Computed values

At the r2SCAN+rVV10 level, the reaction Hf(OiPr)4* → Hf vacancy + Hf(OiPr)4(g) at a top Hf atom (originally bonded to 6 F; already out on the surface, 6.3 Å from its lattice site) on F-terminated m-HfO$_{2}$($\bar{1}$11) (18.3 F nm⁻²) (on a reconstructed surface, cell area 1.31 nm²) (remark: not checked against measurements; includes a rearrangement of the surface; the surface has many rebuilt forms, and lower ones may exist; the surface is metastable, as it has a lower form) shows a desorption energy of the etch product of 4.26 eV.

According to ωB97M-V//ωB97X-D3(BJ), gaseous Hf(OMe)4(SMe2) (name: (dimethyl sulfide)tetramethoxohafnium) has a S 3p share of the orbital emptied by vertical ionization of 49 %, a O 2p share of the orbital emptied by vertical ionization of 33 %, a H 1s share of the orbital emptied by vertical ionization of 11 % and a root-mean-square radius of the orbital emptied by vertical ionization of 2.4 Å.

According to PBEsol on r2SCAN geometries, the recoil ejection of H from the surface of initially bare Si(100), with buckled dimers (p(2×2)), then modified (added H: 1.7 per nm²) (kick along the outward normal to the H atom, which has 1 H-Si bond to the surface and is outermost, 1.18 nm² cell at 0 K) (remark: the same calculation in r2SCAN missed its lab check on differences between elements' cohesive energies) has a frozen-atom removal energy (to take neutral H far away with every atom frozen) of 3.47 eV.

At the r2SCAN meta-GGA level, a silicon-for-aluminum substitution adjacent to an yttrium-for-aluminum substitution (Si$_\text{Al}$–Y$_\text{Al}$) in α-aluminum oxide (ground-state structure at each charge state q) (remark: not checked against measurements) shows a lowest principal value of the elastic dipole (positive if it expands the crystal) (charge -1, Fermi level at the valence band top) of 28.9 eV, a middle principal value of the elastic dipole (positive if it expands the crystal) (charge -1, Fermi level at the valence band top) of 43.0 eV and a highest principal value of the elastic dipole (positive if it expands the crystal) (charge -1, Fermi level at the valence band top) of 43.0 eV.

At the DD-r2SCAN level, a copper-for-zinc substitution adjacent to an oxygen monovacancy (Cu$_\text{Zn}$–V$_\text{O}$) in ZnO (zinc oxide) (spin magnetic moments of 0 and 1 μB in charge states +1 and 0, respectively) (remark: a lower electronic state was found; one charge is never the lowest (negative U); one vibration describes it poorly; from an extrapolated curve; such values missed their lab check) shows a Huang Rhys factor (charge 0, from the geometry of charge +1) of 62.

At the PBEsol ΔSCF on r2SCAN+rVV10 geometries level, an N atom (bonded to 2 C and Sn, and to Ga of the surface) of intact adsorbed Sn(NMe2)4 on bare GaAs(110) surface (at a coverage of 0.74/nm²) (remark: its lab check passed, but had no case like this; partly dissociated, with a bond stretched by over 18%) shows a core-level N 1s binding energy (from the vacuum level of the adsorbate-free surface, calibrated to one measured line) of 403.83 eV.

At the HSE06 hybrid DFT level, a manganese-for-gallium substitution adjacent to a gallium monovacancy (Mn$_\text{Ga}$–V$_\text{Ga}$) in GaN (gallium nitride) (charge -3, spin 2, about Cs symmetry, nucleus: Ga with 4 N at 1.90 to 1.95 Å, 3.23 Å from the atom with the most spin) (remark: may be spin-contaminated; the isotropic part lacks core polarization) shows an isotropic ⁶⁹Ga hyperfine coupling a of 17.0 MHz and an axial ⁶⁹Ga hyperfine coupling b (A∥ = a + 2b) of 0.98 MHz.

According to r2SCAN on r2SCAN+rVV10 geometries, a C atom (in a molecule with no bond to the surface; bonded to 3 H and C) of intact adsorbed Si(nPr)(OMe)3 on β-Si$_{3}$N$_{4}$(0001) surface with 6.0 NH$_{2}$ and 6.0 NH groups per nm² (at a coverage of 0.67/nm²) has a Bader charge of C (ground state) of -0.03 e, a Bader charge of C (with the core hole, counting its charge) of -1.11 e and an adsorbate's gain of Bader electrons with the core hole (which overstates the charge transfer) of 0.05.

At the ωB97M-V/SMD//B3LYP-D4 level, transition state 2 for aqueous-phase rupture of the Ge–O bond by HF plus H$_{3}$O⁺ in a Ge(OGeH$_{3}$)$_{2}$(OH)-OGeH$_{3}$ cluster representing GeO$_{2}$ (3 further explicit waters, etchant at 1 mol/L, its parts already together, associative path; at this point: Ge-O breaks) shows a Ge-O Wiberg bond order (bond to the leaving group) of 0.14, an intrinsic atomic orbital charge on the central Ge of 1.78 e and an intrinsic atomic orbital charge on the leaving O of -0.80 e.

According to PBEsol on HSE06 geometries, a tellurium-for-oxygen substitution (Te$_\text{O}$) in quartz (silica) (space group P3$_{2}$21) (charge +1, spin 1/2, about C1 symmetry, nucleus: Te with 2 Si at 2.45 to 2.47 Å, part of the defect and with the most spin) (remark: the isotropic part lacks core polarization; in a test radical the isotropic part was over 25% off the all-electron value) has an isotropic ¹²⁵Te hyperfine coupling a of 417 MHz and an axial ¹²⁵Te hyperfine coupling b (A∥ = a + 2b) of -973 MHz.

At the r2SCAN+rVV10 level, a single Co adatom on Ta(110) with Ga in a quarter of its top layer (remark: not checked against measurements; the added element's arrangement is assumed) shows a hopping diffusion barrier in the easiest direction of 0.996 eV and a barrier for exchange with a surface atom of 0.804 eV.

According to all-electron r2SCAN ΔSCF on r2SCAN+rVV10 geometries, a Si atom (bonded to 4 Br) of gaseous silicon tetrabromide (SiBr4) (isolated molecule) has a core-level Si 2p3/2 binding-energy shift (relative to Si bonded to 4 H in gaseous SiH4) of 2.33 eV.

At the ωB97M-V/SMD//B3LYP-D4 level, the third intermediate (INT3) in the aqueous H$_{3}$PO$_{4}$ cleavage of the Si-N bond of SiF$_{3}$-NHSiH$_{3}$, a silicon nitride cluster model (6 further explicit waters, etchant at 1 mol/L, associative path; at this point: adduct) shows a Si-N Wiberg bond order (bond to the leaving group) of 0.44, an intrinsic atomic orbital charge on the central Si of 1.94 e and an intrinsic atomic orbital charge on the leaving N of -0.93 e.

At the RPBE//rev-vdW-DF2 level, the reaction Al(CH3)3* → Al(CH3)2* + CH3* on Rh(111) precovered with 1.3 hfac per nm² (1.57 nm² cell, hfac: hexafluoroacetylacetonate) (remark: an adsorbed state may be short-lived) shows an activation barrier from the adsorbed reactant of 0.10 eV.

At the PW6B95-D3(BJ)//ωB97X-D3(BJ) level, the gas-phase protolysis Rh(EtCp)(chd) + HI → Rh(chd)I + EtCpH (EtCpH: 1-ethylcyclopentadiene, chd: 1,3-cyclohexadiene) (remark: the same calculation in ωB97M-V missed its lab check on transition metals' reaction enthalpies) shows a reaction enthalpy at 298 K of 57.8 kJ/mol.

At the harmonic transition-state theory on rev-vdW-DF2 level, the reaction Ni(Me-amd)2* → Ni(Me-amd)* + Me-amd* on Ni/Si-terminated NiSi(111) precovered with 7.8 Ni per nm² (1.54 nm² cell, Me-amd: N,N'-dimethylacetamidinate) (remark: this method missed its lab check on clean surfaces' barriers; the saddle has no imaginary mode on a rigid slab; may be too fast, as any rise to the separated fragments isn't counted) shows a log10 of the reaction probability per collision from the gas (300 °C) of 0.0.

At the TASK on r2SCAN+rVV10 geometries level, a shorted capacitor of polar (Pca21) Hf0.5Zr0.5O2 (001) between W(110) electrodes (8 cation planes thick, ordered alloy, bcc W strained to fit the film, abrupt single-domain model, polarization counted from cubic fluorite, with Zr in place of all the outermost cations at its top interface) (remark: not checked against measurements; such voltages were far off in lab checks, mostly with the wrong sign) shows a built-in voltage (top electron barrier minus bottom, at zero displacement field) of 0.04 V.

At the r2SCAN on HSE06 geometries level, a phosphorus antisite on the indium site adjacent to a phosphorus antisite on the indium site (P$_\text{In}$–P$_\text{In}$) in InP (indium phosphide) (charge -1, spin 1/2, about C1 symmetry, nucleus: P with 3 P at 2.22 to 2.26 Å, part of the defect, 4.81 Å from the atom with the most spin) (remark: this charge is never the stable one; rough, as it's sensitive to the k-mesh; the isotropic part lacks core polarization) shows an isotropic ³¹P hyperfine coupling a of -6.80 MHz and an axial ³¹P hyperfine coupling b (A∥ = a + 2b) of 3.16 MHz.

According to PBE0-D3(BJ)//ωB97X-D3(BJ), the gas-phase protolysis Sc(Me-amd)Cp2 + N2H4 → Sc(NH2NH)Cp2 + HMe-amd (HMe-amd: N,N'-dimethylacetamidine, Me-amd: N,N'-dimethylacetamidinate) (remark: the same calculation in ωB97M-V missed its lab check on activation energies; the saddle lies below the separated products) has an activation enthalpy at 298 K (from separated reactants, singlet path) of -19.7 kJ/mol.

At the HSE06 hybrid DFT level, an O vacancy with added NH near the interface of HfO2/SiO2 on Si(001) (model 2) (0.0 Å into the Si from interface 1, the upper (001) face of Si against SiO2) (remark: one site in one model; one charge is only metastable; the passivant doesn't stay bonded at the defect; this method missed its lab check) shows a transition level above valence band of Si (+1/0) of -1.71 eV, a transition level above valence band of Si (0/-1) of 2.86 eV, a transition level above valence band of Si (0/-2) of 2.07 eV and a transition level above valence band of Si (-1/-2) of 1.28 eV.

According to r2SCAN+rVV10, a surface Zr atom (bonded to 6 O, and to N of the adsorbate; 0.8 Å below the adsorbate-free surface's top heavy atom; one of 2 alike) beside intact adsorbed Zr(NEtMe)4 on bare monoclinic-phase ZrO$_{2}$ ($\bar{1}$11) substrate (at a coverage of 0.75/nm²) has a shortest bond length Zr-O of 2.08 Å, a longest bond length Zr-O of 2.35 Å and a bond length Zr-N (to the adsorbate) of 2.33 Å.

According to transition-state theory with Eckart tunneling on PBE0-D3(BJ)//ωB97X-D3(BJ), the protolytic ligand substitution of Sn(CH$_{3}$)$_{4}$(g) with CH$_{3}$C(O)OH(g) that produces Sn(CH$_{3}$C(O)O)(CH$_{3}$)$_{3}$(g) and releases CH$_{4}$(g) (remark: the same calculation in ωB97M-V missed its lab check on rates) has a log10 of the rate constant in cm³ molecule⁻¹ s⁻¹ (100 °C, high-pressure limit) of -27.7, a log10 of the rate constant in cm³ molecule⁻¹ s⁻¹ (200 °C, high-pressure limit) of -25.0, a log10 of the rate constant in cm³ molecule⁻¹ s⁻¹ (300 °C, high-pressure limit) of -23.1 and a log10 of the rate constant in cm³ molecule⁻¹ s⁻¹ (400 °C, high-pressure limit) of -21.8.

According to LC-ωPBE-D3(BJ)/SMD//B3LYP-D4, cleavage of the Si(OH)F-Si back bond (the Si-Si bond) by aqueous F⁻ and NH$_{4}$⁺ on an edge of a ten-atom Si cluster capped with H, representing a Si(100) face (1 M pre-complexed etchant, +3 explicit H2O, associative route) (remark: this method missed its lab check; the change with temperature is unreliable) has a log10 of the Eyring rate per bond in s⁻¹ (80 °C, 1 mol/L of preassociated etchant) of 3.8.

According to r2SCAN+rVV10, the reaction O-H* + GaMe3 → O-GaMe2* + CH4 (first ligand exchange) on hydroxylated m-HfO$_{2}$($\bar{1}$11) (2.3 terminal OH, 2.3 bridging OH and 2.3 H$_{2}$O per nm²) (surface cell area 1.31 nm²) has a H-C distance at the transition state (a bond that the reaction forms) of 1.36 Å, a Ga-O distance at the transition state (a bond that the reaction forms) of 3.03 Å, a O-H distance at the transition state (a bond that the reaction breaks) of 1.29 Å, a Ga-C distance at the transition state (a bond that the reaction breaks) of 2.17 Å and a lower bound on the transition state's imaginary frequency of 1014 cm-1.